Calculations on the monoclinic C12H6KN4O2S (0 1 0) surface (space group P2_1/m) (terminated by O over KC12N4H6S) with r2SCAN+rVV10 yield a surface energy γ of 0.16 J/m^2.

With r2SCAN+U+rVV10, we obtain for the hexagonal Cr2Cs3Cl9 (10-11) surface (space group P6_3/mmc) (terminated by Cl over Cs) a surface energy γ of 0.26 J/m^2.

Calculations on the rhombohedral CdMgTeSe (11-20) surface (space group R3m) (terminated by CdMgTeSe over CdMgTeSe) with r2SCAN+rVV10 yield a surface energy γ of 0.42 J/m^2.

With r2SCAN meta-GGA, we obtain for the (100) surface of K3ZnH5 (space group I4/mcm) (ending in K over 2 H) a surface energy γ of 0.25 J/m^2.